First-principles data

With PBEsol, we obtain for K2TlTaSe4 (I-42m) (on the lattice of Rb2TlTaSe4) a low-frequency dielectric constant of 13.5.

With r2SCAN, we obtain for Cu3NbSeTe3 (R3m) a low-frequency dielectric constant of 8.8.